* amorphous HfO2 surface with an OH density of 6.7 nm⁻², (cyclopentadienyl)trimethoxohafnium adsorbed on a full inhibitor layer of acetylacetone (enol) (bound by Hacac + OH* → C5H7O2* + H2O; 3.3 per nm²), 1.19 nm² surface unit cell: rev-vdW-DF2//r²SCAN+rVV10 (remark: not checked against measurements; one patch of a glass that a learned potential made) molecular ΔE_ads (negative for binding) -0.58 eV
* product surface of O-H* + WCl5 → O-WCl4* + HCl on methylated amorphous SiO2 (a model for SiOCH with 2.8 Si-CH3 and 1.4 OH per square nanometer), H2 adsorbed, 1.45 nm² surface unit cell: HSE06-D3(BJ)//r²SCAN+rVV10 (remark: not checked against measurements; one patch of a glass that a learned potential made; the reference surface relaxed to a lower form; the slab may have a lower form) molecular ΔE_ads (negative for binding) -0.04 eV
* TiN (100), bare, trihydrido(trimethylamine)aluminium adsorbed, 1.16 nm² surface unit cell: r²SCAN+rVV10 (remark: not checked against measurements; its electronic state is in doubt) molecular ΔE_ads (negative for binding) -2.12 eV